Calculated properties

AgTi2VSe6 [P-31m], element: Ag by r²SCAN+rVV10 -> average binding energy of the Ag atoms 0.04 eV atom⁻¹, ΔV/V_0 on Ag insertion (V_0 = volume of the Ag-free host) 12.1 %, energy of the fully Ag-extracted structure relative to competing phases 13 meV atom⁻¹, mean silver binding energy 0.04 eV, energy above hull after full Ag removal 13 meV atom⁻¹